ωB97X-D3(BJ) run on first-order saddle point on the gas-phase ligand-exchange pathway from ReF₆ + Al(CH₃)₂Cl to ReClF₅ + Al(CH₃)₂F, doublet (S = 1/2) path, step 1 of 2 finished: Al-F distance (bond that the reaction forms) = 1.97 Å, Al-F Mayer bond order (bond that the reaction forms) = 0.35
ωB97X-D3(BJ) run on homogeneous gas-phase protolytic reaction between Al(CH₃)F₂ and HF producing AlF₃ and CH₄ finished: Al-F distance (new bond in the first product) = 1.64 Å, Al-F Mayer bond order (new bond in the first product) = 1.15, Hirshfeld charge on the Al in the first product = 0.86 e, H-C distance (new bond in the second product) = 1.10 Å, H-C Mayer bond order (new bond in the second product) = 1.00
ωB97X-D3(BJ) run on product adduct in the gas-phase ligand-exchange reaction of InHF₂ with AlH₃ to give InH₂F and AlH₂F, calculated as a singlet finished: Al-F distance (bond that the reaction forms) = 1.66 Å, Al-F Mayer bond order (bond that the reaction forms) = 1.07